DFT results

- clean Cu(111) surface, F atom (bonded to C; one of 2 alike) of intact adsorbed CF2, adsorbate coverage of 1.14 per nm²: r²SCAN ΔSCF on r²SCAN+rVV10 geometries (remark: not checked against measurements) F 1s binding energy shift relative to F bonded to C in gas-phase CF2 (work function of the adsorbate-free surface added) -4.78 eV, F 1s BE shift, initial-state part (adsorbate-free surface WF added, reference: F bonded to C in gas-phase CF2) -0.78 eV, electronic relaxation part of the work-function-corrected fluorine 1s XPS shift vs. F attached to C in CF2 vapour (Φ of the adsorbate-free surface added) -4.00 eV
- diffusion of the Ru self-interstitial along the coincidence interface of RuAl(110) with N-terminated TiN(111), commensurate 13:21 interface supercell, rotated 11.3°, TiN strained 1.7%/-1.2%: PBEsol (remark: the same calculation in r2SCAN missed its lab check; an idealized interface; metastable, as the host can rebuild around the defect) diffusion barrier along [001] 1.34 eV, diffusion barrier along [1-10] 1.34 eV, minimum migration barrier over directions, relative to the bulk value 1.27 eV, migration barrier in the easiest direction minus the bulk's, plus the segregation energy -0.59 eV
- initially bare cubic TaN(100), then modified (N replaced by 3 F: 5.2 per nm²), recoil ejection of F from the surface, single trajectory, topmost F bonded to 2 Ta atoms of the slab and given 6.396 eV of kinetic energy along the outward normal, 0.77 nm² supercell, T = 0 K: r²SCAN molecular dynamics (remark: the fragment may still share charge with the slab where its flight was stopped) highest force resisting the escape of F from the surface 2.70 eV/Å, F height change z − z_0 at the peak restoring force 0.63 Å, outgoing angle θ_out measured from the normal as the F gets clear of the surface 8 deg, in-plane kinetic energy of F on leaving the surface 0.03 eV, substrate kinetic energy as the fluorine atom escapes from the surface 0.15 eV, maximum substrate atom displacement at the moment of F escape 0.23 Å
- bare Si(100) p(2×2) surface with tilted dimers, C atom (in C6H18N3Ti; bonded to 3 H and N; C-N 1.44 Å; one of 5 alike) of the adsorbed product of the step Ti(NMe2)4 → Ti(NMe2)3* + NMe2*, adsorbate coverage of 0.85 per nm²: HSE06 ΔSCF on r²SCAN+rVV10 geometries (remark: not checked against measurements; the product may have lower forms) shift of the C 1s binding energy relative to C bonded to 3 H and N in gaseous Ti(NMe2)4, mean over 8 alike atoms 0.22 eV
- amorphous In-Ga-O with In:Ga = 1:5, O atom (bonded to 3 Ga; 3.45 Å from the defect) at an O vacancy holding one H (charge -1; as H on metal; the missing O was bonded to 3 Ga; nearest metals Ga at 1.7 Å, Ga at 1.8 Å, Ga at 2.2 Å, In at 3.2 Å and Ga at 3.4 Å): HSE06 on r²SCAN geometries (remark: such values missed their lab check; a learned potential made the glass; metals trap two of the electrons, and in HSE06 such forms are almost never as stable as charge +1) ¹⁷O quadrupolar coupling constant C_Q 6.12 MHz
- the aqueous equilibrium [Hg(NO3)(H2O)5]⁺ + NO3⁻ ⇌ [Hg(NO3)2(H2O)4] + H2O, ligand, in any protonation state: nitrate: ωB97M-V/C-PCM//B3LYP-D4 with no outer waters (remark: the same calculation in ωB97M-V/SMD missed its lab check) lg K for complex formation at 25 °C 3.0
- zircon (ZrSiO4), hydrogen-hydrogen pair (H_i–H_i), charge -1, spin 1/2, about C1 symmetry, nucleus: Si with 4 O at 1.61 to 1.64 Å, 3.69 Å from the atom with the most spin: HSE06 (remark: this charge is never the stable one) local spin population from Voronoi analysis 0.004 electrons, l = 1 component of the spin population in the atom's PAW sphere 0.001 electrons, d-orbital spin population in the atom's PAW sphere 0.001 electrons
- GaP, nitrogen-hydrogen pair (N_P–H_i), charge +1, C3v symmetry, local vibrational mode: the 2nd highest of 4, a bend or wag of H across its bond to N, 2-fold degenerate: r2SCAN Δω_harm (H→D at the defect) -212.2 cm⁻¹, harmonic H/D frequency ratio with the defect's H replaced by D 1.332, harmonic wavenumber shift Δν for ¹⁵N-for-¹⁴N substitution at the defect's nitrogen atom -2.4 cm⁻¹
- adsorbed Si atom on δ-phase Ni2Si(100) (setting b < a < c) with Ni termination and a precoverage of 2.9 PF3 per nm², cell cross-section 1.05 nm^2: r²SCAN+rVV10//rev-vdW-DF2 (remark: the same calculation in rev-vdW-DF2 missed its lab check on clean surfaces) formation energy with SiH4(g) and H2(g) as reference states -0.52 eV
- Ga-vacancy defect near the interface of a pseudomorphically strained Al0.5Ga0.5N epilayer on GaN(0001), 1.0 Å into the GaN from interface 1 (Ga-face (0001) GaN against Al0.5Ga0.5N), site bonded to 4 N: HSE06 (remark: one site in one model; this method missed its lab check) Fermi level position above the GaN VBM where the stable charge state changes between 0 and -1 1.37 eV, trap depth below the GaN conduction band edge, 0/-1 transition 1.84 eV, Fermi level position above the Al0.5Ga0.5N VBM where the stable charge state changes between 0 and -1 1.74 eV, trap depth below the Al0.5Ga0.5N conduction band edge, 0/-1 transition 2.41 eV, Fermi level position above the GaN VBM where the stable charge state changes between -1 and -2 1.81 eV, trap depth below the GaN conduction band edge, -1/-2 transition 1.40 eV
- Zn,W-codoped polar orthorhombic ZrO2 (Pca2₁) with 6.25% Zn and 6.25% W on the cation sites, zero stress, single Zr28Zn2W2O64 SQS, single domain, axis 1 ∥ long axis, axis 3 ∥ P (fluorite reference): LDA (remark: not checked against measurements) elastic modulus C44 78 GPa, elastic modulus C55 82 GPa, elastic modulus C66 106 GPa
- GaN, substitutional palladium on the gallium site (Pd_Ga), charge 0, spin 3/2, about C3v symmetry, nucleus: Ga with 4 N at 1.93 to 1.95 Å, 3.21 Å from the atom with the most spin, mean of 6 alike: DD-PBE0 on HSE06 geometries (remark: the isotropic part lacks core polarization) isotropic hyperfine parameter a(⁶⁹Ga) -7.48 MHz, anisotropic part (A∥ − a_iso)/2 of the ⁶⁹Ga hyperfine interaction -0.72 MHz
- inverse spinel Zn2SnO4 (P4_122), substitutional indium on the tin site (In_Sn): HSE06 (remark: the host's gap may be too narrow; not checked against measurements) (+1/−1) CTL above the VBM 0.72 eV, (+1/−1) CTL below the CBM 2.59 eV
- polar orthorhombic (Pca21) HfO2 with Be on 3.12% of the cation sites and compensating vacancies on 1.56% of the O sites, (111) film at -2% biaxial strain, one quasi-random Hf31BeO63 cell, uniform polarization reversal through the tetragonal structure: r2SCAN (remark: not checked against measurements; the tetragonal structure is distorted) energy barrier for polarization reversal 48.9 meV per formula unit, ΔE(reversed − initial), same dopant site occupancy -2.8 meV per formula unit, spontaneous polarization P_s (half the switched charge along c) 51.7 μC/cm²
- ZrC (Fm-3m), stretched along [111], otherwise unconstrained: r2SCAN (remark: not checked against measurements; in r2SCAN an instability sets in before the peak) engineering tensile strain at peak stress 35 %
- reaction of MoF6 with CH3SH to form Mo(CH3S)F5 and HF in the gas phase: PW6B95-D3(BJ)//ωB97X-D3(BJ) (remark: the same calculation in ωB97M-V missed its lab check on transition metals' reaction enthalpies) 298 K reaction enthalpy 16.8 kJ/mol
- clean Mo(110) surface, C atom (bonded to 2 H, N and C; C-N 1.47 Å, C-C 1.52 Å; one of 5 alike) of intact adsorbed Hf(NEt2)4, adsorbate coverage of 0.65 per nm²: RPBE ΔSCF on r²SCAN+rVV10 geometries (remark: its lab check passed, but had no case like this) BE(C 1s) relative to the Fermi edge with single-line experimental calibration 285.63 eV
- free-standing (111) slab of polar orthorhombic (Pca21) Hf0.5Zr0.5O2 with 6 cation layers, polar axis c, Hf and Zr in alternate planes, with 1 × (OH⁻ added on the positive face and H⁺ added on the negative face), doped with 1 Sr for Hf and 1 O vacancy per 45 Å² cell, dopants in the outermost cation layer at the polarization's negative face: r²SCAN on r²SCAN+rVV10 geometries (remark: the same calculation in r2SCAN+rVV10 missed its lab check; includes a lasting rearrangement of the host; the doped film is only metastable with the dopants in the middle; includes a rearrangement of a face with the dopants in the middle) E_seg (vs. film center, < 0 favorable) -2.394 eV per Sr
- H abstraction from adsorbed SiH2OC(CH3)(CHC(CH3)(O)), giving SiHOC(CH3)(CHC(CH3)(O))* + H*, on Ir(100): rev-vdW-DF2 (remark: this method missed its lab check; the saddle is mainly another motion than the bond's breaking) forward activation barrier from the adsorbed reactant 0.25 eV
- bilayer of PtSSe (Se-Pt-S from the bottom) on H-MoTe2 with its upper layer shifted 5/12 of the cell's long diagonal from AbA AbC stacking, sites lettered from the bottom, anions in capitals, strained to a common lattice, AbA BcA is at 1/3: r²SCAN+rVV10 (remark: not checked against measurements) energy measured from the AbA BcA registry 11.33 meV per unit cell, interlayer spacing d (between the facing atomic planes) 3.409 Å, ΔV (top vacuum − bottom vacuum) -892.7 mV
- diamond(111), with one H on each top C atom, O atom (in ClMoO2; bonded to Mo; one of 2 alike) of the adsorbed product of the step C-H* + MoO2Cl2 → C-MoO2Cl* + HCl, coverage 1.14 per nm²: r²SCAN ΔSCF on r²SCAN+rVV10 geometries (remark: not checked against measurements; the product may have lower forms; less sure, as electrons probably drifted into a level that the hole pulls down) E_B(O 1s) − E_B(O 1s, O bonded to Mo in MoO2Cl2 gas) -3.44 eV, final-state relaxation contribution to the O 1s chemical shift from oxygen bonded to molybdenum in the free MoO2Cl2 molecule -2.12 eV
- antiferrodistortive SrTiO3, substitutional cobalt on the titanium site (Co_Ti), charge -1, spin 2, about C1 symmetry, nucleus: O with 1 Co at 1.85 Å, 1 Ti at 2.05 Å and 3 Sr at 2.64 to 2.78 Å, 1.85 Å from the atom with the most spin: HSE06 (remark: the ground state is unsure; some of the distortion may be the host's own) ¹⁷O isotropic hyperfine coupling constant -19.1 MHz, anisotropic ¹⁷O hyperfine coupling constant b (A∥ = a + 2b) -1.87 MHz, quadrupolar coupling constant χ of oxygen-17 -2.25 MHz, η_Q 0.04, local spin population from Voronoi analysis 0.268 electrons, s-projected spin magnetization within the atom's PAW sphere 0.011 electrons
- amorphous In-Ga-Zn oxide (In:Ga:Zn = 2:1:2), O atom (bonded to 2 In and 2 Zn at 2.04 to 2.13 Å), defect-free, quenched sample 5: HSE06 on r²SCAN geometries (remark: such values missed their lab check; a learned potential made the glass) ¹⁷O quadrupolar coupling constant C_Q -2.62 MHz
- [Co(C3H4N2)(H2O)5]³⁺ dissolved in water, octahedral, singlet, ligand bound by 1 ring N, protonated at ring N; ligand, in any protonation state: imidazole: B3LYP-D4/C-PCM with no outer waters (remark: a species may have a lower form) O–H bond length for the most positively charged H 0.976 Å, zero point energy E_ZP 541.0 kJ/mol, coordination number of the Co center 6